Simulation summary

Crystal & Symmetry & Functional & Result \\
\hline
Sc$_{3}$CoZn$_{2}$ & P4/mmm, No. 123 & r2SCAN & d ln M/d ln V 1.25; bulk modulus (K) 86.6 GPa \\
Pd$_{4}$Zn$_{5}$Al & C2/m, No. 12 & r2SCAN & occupation n_4d per Pd atom 9.5; E$_{F}$-referenced center of mass of the occupied Pd 4d partial DOS -3.50 eV; occupation n_3d per Zn atom 10; E$_{F}$-referenced center of mass of the occupied Zn 3d partial DOS -7.67 eV; occupation n_3p per Al atom 2.8; E$_{F}$-referenced center of mass of the occupied Al 3p partial DOS -3.92 eV \\
Ti$_{3}$TcRh$_{2}$ & P4/mmm, No. 123 & r2SCAN & ε″ (interband, 0.5 eV) 52; ε″ (interband, 0.75 eV) 32; ε″ (interband, 1 eV) 26; ε″ (interband, 1.25 eV) 27; ε″ (interband, 1.5 eV) 28; ε″ (interband, 2 eV) 26 \\
Y$_{2}$Ir$_{4}$SnGe$_{3}$ & P$\bar{4}$m2, No. 115 & r2SCAN & ε″ (interband, 3 eV) 12; ε″ (interband, 5 eV) 8.6 \\
Ba$_{3}$Sr$_{6}$Ag & P2$_{1}$/m, No. 11 & r2SCAN & Ba 5d partial density of states at the Fermi level per eV per Ba atom 0.92; Sr 4d partial density of states at the Fermi level per eV per Sr atom 0.60; Ag 4d partial density of states at the Fermi level per eV per Ag atom 0.019 \\
Zr$_{5}$Ti$_{7}$O$_{24}$ & Pc, No. 7 & r2SCAN & m*$_{h}$,a 3.1 m_e; hole effective mass m$_{h}$* normal to the (001) plane 13 m_e; hole eff. mass (b direction) 14 m_e \\
Cs$_{3}$Bi$_{2}$PuTe$_{6}$ & C2/m, No. 12 & r2SCAN+rVV10 & occupation n_5p per Cs atom 6.0; Cs 5p-band center vs. VBM (occupied states) -8.87 eV; occupation n_6s per Bi atom 2.0; Bi 6s-band center vs. VBM (occupied states) -10.51 eV; occupation n_6p per Bi atom 2.5; occupation n_6d per Pu atom 2.0 \\
LaTiSe$_{3}$ & Pnma, No. 62 & r2SCAN & cell volume per atom 23.6 Å³/atom \\
LiBaBiSe$_{3}$ & P2$_{1}$/m, No. 11 & r2SCAN+rVV10 & energy spacing of the two uppermost valence bands 0.19 eV \\
Sc$_{2}$Cr$_{4}$Ge$_{5}$ & Ibam, No. 72 & r2SCAN & E$_{f}$ -0.36 eV/atom \\
TiNi$_{4}$Ir & C2/m, No. 12 & r2SCAN + SOC & magnetocrystalline anisotropy constant 0.41 MJ/m³; magnetocrystalline energy 0.060 meV per magnetic atom; spin contribution to the magnetization 0.11 T \\
Mn4Si5O15 & P-1 & r2SCAN+U & convex hull distance ΔE$_{hull}$ 67 meV per atom; theoretical density 3.59 g/cm³ \\
CrMo2Te2Se4 & Pc & r2SCAN+rVV10 & stiffness coefficient c$_{44}$ 44.1 GPa; stiffness coefficient c$_{55}$ 12.4 GPa; stiffness coefficient c$_{66}$ 12.2 GPa; stiffness coefficient c$_{15}$ 0.9 GPa; stiffness coefficient c$_{25}$ -3.1 GPa; stiffness coefficient c$_{35}$ -10.8 GPa \\
MgGaBi & Pnma, No. 62 & r2SCAN+rVV10 & cell volume per atom 25.4 Å³/atom \\
NiAsO3 & P1 & r2SCAN+U & bulk elastic modulus 100 GPa \\
Rb$_{2}$PtAs$_{2}$ & Cmcm, No. 63 & r2SCAN+rVV10 & G 12.2 GPa; elastic modulus 31.2 GPa; Poisson ratio 0.29; theoretical density 5.73 g/cm³; bulk modulus (K) 23.9 GPa; universal anisotropy index (5G_V/G$_{R}$ + K$_{V}$/K$_{R}$ − 6) 0.68 \\